SiClN(CH3)2 adsorbed on Sc/Si-terminated ScSi(010) (axes c < a < b) / rev-vdW-DF2 (remark: some starts fell apart, so it may be short-lived) / intramolecular Si–Cl bond length of the adsorbed species: 2.25 Å